First-principles data

Formula  Symmetry  Method  Result
Pd₂SnGe  Pmn2₁  DFT (r2SCAN)  ε_2^inter(0.5 eV) 39; ε_2^inter(0.75 eV) 26; ε_2^inter(1 eV) 32; ε_2^inter(1.25 eV) 32; ε_2^inter(1.5 eV) 28; ε_2^inter(2 eV) 26
SrPdCuGa  R3m  DFT (r2SCAN)  reflectance (λ = 450 nm) 47 %; reflectance (λ = 550 nm) 55 %; reflectance (λ = 633 nm) 69 %; reflectance (λ = 650 nm) 70 %